Task: estimate the DFT (PBEsol) result for Zn₅MgS₆ (No. 12).
Answer: mean atomic volume 16 Å³/atom

Q: What does DFT (PBEsol) give for Ag₃H₂F (No. 139) (remark: without LO-TO splitting)?
A: The highest-frequency Γ mode without LO–TO splitting is 1557 cm⁻¹.